Computed values

Task: estimate the PBE result for orthorhombic Br2 O1 Sr2 (space group Cmmm) (lattice fixed to that of Sr2OCl2).
Answer: electron band mass 0.52 m_0

Experimentally, SnO2 (P42/mnm) has an electron mass of 0.3 m_e (density-of-states).
Task: estimate the r2SCAN result for orthorhombic SnO2 (tin dioxide) (space group Fddd).
Answer: electron band mass 0.38 m_0

Q: What does LDA give for KYScTaO6 (space group P4mm) (remark: doubtful)?
A: The electron band mass is 0.40 m_0.

Task: estimate the PBE result for monoclinic ordered Hf0.25Ti0.75O2 (space group Cm) (-1.5% (100) biaxial strain) (remark: doubtful).
Answer: electron band mass 2.26 m_0

Task: estimate the AM05 result for cubic Mg2TiO4 (magnesium orthotitanate) (space group Fd-3m) (lattice fixed to that of Mg2SiO4).
Answer: electron band mass 2.04 m_0

Q: What does LDA (VWN) give for rhombohedral Ca1 Mg1 Se1 Te1 (space group R3m)?
A: The electron band mass is 0.17 m_0.

Task: estimate the PBEsol+U result for Ag6SiWO8 (space group R3).
Answer: electron band mass 0.58 m_0

Task: estimate the PBE+D3(BJ) result for trigonal selenium (space group P3_221) ([1-100]–[0001] shear strain: +4.5%).
Answer: electron band mass 0.09 m_0

Task: estimate the GLLB-SC result for triclinic Ge1 N4 O2 Si2 Ti1 (space group P1) (uniaxial strain ∥ [010]: +2%) (remark: doubtful).
Answer: electron band mass 1.63 m_0

When unstrained ZnO (P63mc) is measured, the electron mass is 0.29 m_e.
Task: estimate the r2SCAN+D3(BJ)-ATM result for wurtzite zinc oxide (uniaxial strain ∥ [1-100]: +1%).
Answer: electron band mass 0.19 m_0

Task: estimate the PBE result for Cs2PtC2 (space group P-3m1) (-2.25% biaxial strain in the (10-10) plane).
Answer: electron band mass 0.29 m_0

Task: estimate the PBE+D3(BJ) result for trigonal ordered GaSe0.25S0.75 (space group P3m1).
Answer: electron band mass 0.18 m_0